Computed values

Formula, Space group, System, Method, Remark, Result
wurtzite GaN, P63mc, "In on Ga's site next to Mg on Ga's site, charge -1, atom: Mg with 4 N at 2.02 to 2.04 Å, part of the defect", PBEsol ΔSCF on r²SCAN geometries, "such values missed their lab check, which had only other elements; the frozen core may make Mg's shifts 10 to 20% too large", Mg 2p XPS chemical shift vs. Mg on the Ga site (q = -1) -0.04 eV
beta-Si3N4, "P63/m, no. 176", "Mg–Mg defect pair (MgSi–MgSi), charge -2, atom: Mg with 4 N at 1.92 to 2.04 Å, part of the defect", HSE06 ΔSCF on r²SCAN geometries, "such values missed their lab check, which had only other elements; the frozen core may make Mg's shifts 10 to 20% too large", Mg 2p XPS chemical shift vs. Mg on the Si site (q = -2) 0.57 eV
zinc-blende GaP, F-43m, "Mg on Ga's site next to interstitial H, charge 0, atom: Mg with 1 H at 1.94 Å and 3 P at 2.39 to 2.42 Å, part of the defect", r²SCAN ΔSCF, "such values missed their lab check, which had only other elements; one k-point can split like atoms by about 0.3 eV; the frozen core may make Mg's shifts 10 to 20% too large", Mg 2p XPS chemical shift vs. Mg on the Ga site (q = -1) 0.97 eV; initial-state Mg 2p binding-energy shift with respect to the Mg_Ga defect with charge -1 0.93 eV; Mg 2p XPS shift due to final-state effects (referenced to magnesium substituting for gallium in the -1 charge state) 0.04 eV
rutile TiO2, "P42/mnm, no. 136", "Mg–vacancy defect pair (MgTi–VO), charge 0, atom: Mg with 5 O at 1.94 to 2.03 Å, part of the defect", PBEsol ΔSCF on r²SCAN geometries, "such values missed their lab check, which had only other elements; the frozen core may make Mg's shifts 10 to 20% too large", Mg 2p XPS chemical shift vs. Mg on the Ti site (q = -2) 0.31 eV